compound & system & theory & remark & thermodynamic charge transition level ε(0/-1) referenced to the In₀.₅Ga₀.₅As valence band maximum [eV] & thermodynamic charge transition level ε(0/-2) referenced to the In₀.₅Ga₀.₅As valence band maximum [eV] \\
\hline
an As vacancy with added H near the interface of Al2O3 on cation-terminated In0.5Ga0.5As(001) & 2.0 Å into the In0.5Ga0.5As from interface 1, the upper cation-terminated (001) face of In0.5Ga0.5As against Al2O3 & TASK & one site in one model; one charge is only metastable; the passivant doesn't stay bonded at the defect; includes a wider rearrangement of the stack; the same calculation in HSE06 missed its lab check & 2.07 & 1.34 \\